Within rMS-RPBEl, Ti2VMoC4 in C2/m (remark: doubtful: it includes the strain energy of another functional's geometry) is found to have an energy of formation of -0.59 eV/atom. Bi3S3Se2 in I4/mmm was studied in rev-vdW-DF2, where its energy of formation equals -0.15 eV/atom. Ti4RuAl5 intermetallic in P4/mmm was studied in PET-OMat-S (machine-learned potential), where its energy of formation equals -0.44 eV/atom. C6H5BrN2 in P-1 was studied in r²SCAN+D3(BJ), where its energy of formation equals -0.06 eV/atom. ordered SrHf0.5Zr0.5P2 in Imma was studied in MACE-MPA-0 (machine-learned potential), where its energy of formation equals -1.07 eV/atom. ordered In0.6Al0.4P0.2Sb0.8 in Cm was studied in r2SCAN, where its energy of formation equals -0.28 eV/atom. Within r²SCAN+rVV10, W2HfS5Te in Cm (remark: doubtful: it includes the strain energy of another functional's geometry) is found to have an energy of formation of -0.98 eV/atom. Within PBEsol, AgCu3Ga3 intermetallic in I4mm is found to have an energy of formation of -0.04 eV/atom. Within r²SCAN+rVV10, SnVS3Se in Pm is found to have an energy of formation of -0.71 eV/atom. the thallium aluminum fluoride Tl2AlF6 in C2/m was studied in mBEEF (remark: doubtful: it includes the strain energy of another functional's geometry), where its energy of formation equals -2.69 eV/atom. Within MS1, ScSiO in R-3m is found to have an energy of formation of -2.14 eV/atom. tin monophosphide in Cmc21 was studied in SevenNet-0+D3(BJ) (machine-learned potential), where its energy of formation equals 0.07 eV/atom.